DFT results

compound, symmetry, system, functional, remark, result
Sc2GaAlN4, P4/mmm, 5 GPa, PET-MAD-S 1.6 (machine-learned potential), -, volume 10.0 Å³ per atom
Au4Pd3, I4/mmm, -, EAM (force field), -, volume 16.0 Å³ per atom
TiMnRhGe, F-43m, -, PBEsol, -, lowest optical-branch frequency at the BZ center (negative for an imaginary mode) 215.5 cm^-1
Zr2PdNi3In2, P-4m2, -, HSE06, doubtful: it includes the strain energy of another functional's geometry, E_form -0.56 eV/atom
InGa3As4, Pm, -, PET-OMAD-S (machine-learned potential), -, volume 24.1 Å³ per atom
AgTlSe2, I-42d, on the lattice of AgInSe2, r2SCAN, -, mean nearest-neighbor separation 2.618 Å; mean distance d_avg of the 4 nearest atoms from the Tl site 2.664 Å
La2CuSi3, P-6m2, using the La2AgSi3 cell parameters, HSE06, doubtful, mean density of states in a window of roughly ±0.2 eV centred on EF 0.426 states/eV per atom
tin selenide, P3m1, -2.4% (0001) biaxial strain, LDA, doubtful: it relaxed to a cell whose proportions differ from the given one's by over 8%, strain energy Es 6.548 meV atom⁻¹; avg. in-plane stress (+ = tension) -1.599 GPa